formula; space group; case; theory; remark; result
MgZn₄CdO₆; P3m1; -; DFT (r2SCAN); doubtful: it includes the strain energy of another functional's geometry; enthalpy of formation -1.73 eV atom⁻¹
AgReO₄ scheelite(001); -; 5.8 Å film; BLYP; -; CBM depth below vacuum 4.97 eV
ZrWC2; P-6m2; (11-20) surface, 6.1 Å film; DFT-PBE; doubtful: it includes the strain energy of another functional's geometry; surface energy γ 2.42 J/m2
In₂AlP₂As(112̄0); P3m1; 8.3 Å film; r2SCAN+D3(BJ); -; CBM depth below vacuum 3.87 eV
ordered Rb₀.₅Li₀.₅F(001); C2/c; 7.7 Å film; HSE06@PBE; -; calculated E_g^dir 7.073 eV
Sc₂ZnSiO₆; P2₁/c; neutral Zn vacancy, 40-atom cell, from the pure elements; optB88-vdW; doubtful: it includes the strain energy of another functional's geometry; formation energy 5.20 eV
trigonal Mg₃Sb₂; -; Ge replacing Sb, 1 in 12; DFT (r2SCAN); -; "unit cell dimension a 4.559 Å; c 7.175 Å; average bond length at the dopant site (7 nearest neighbors) 2.742 Å; ΔV/V (per-atom volumes) -1.307 %"
CdMgSSe; P3m1; (11-20) surface, 8.3 Å film; HSE06@PBE; -; IP 6.92 eV